Computed values

We ran hybrid DFT (HSE06) on intermetallic RhNi3(111) (Pm-3m, #221) (slab thickness = 4.1 Å) (remark: doubtful: it includes the strain energy of another functional's geometry) and found that its E_surf is 1.49 J m-2.